Computed values

r²SCAN+rVV10 run on CuNbF8 (P21/c) finished: bulk modulus = 22 GPa
r2SCAN meta-GGA run on cubic Er3Sb5O12 (I-43m, no. 217) finished: bulk modulus = 76 GPa
r2SCAN meta-GGA run on TmMgAu2 (Fm-3m) finished: bulk modulus = 99 GPa
r2SCAN meta-GGA run on tetragonal ordered Sn0.25Ge0.25Si0.5 (I-42d, no. 122) finished: bulk modulus = 73 GPa
r2SCAN meta-GGA run on orthorhombic Ir4Pt3PdNi8O32 (Pmm2, no. 25) finished: bulk modulus = 181 GPa
r²SCAN+rVV10 run on La3NTe3 (Cmce) finished: bulk modulus = 55 GPa
r²SCAN+rVV10 run on AgHg3InTeS4 (P1) finished: bulk modulus = 54 GPa
r²SCAN+rVV10 run on triclinic PtFe4Zn11I32 (P1, no. 1) finished: bulk modulus = 9 GPa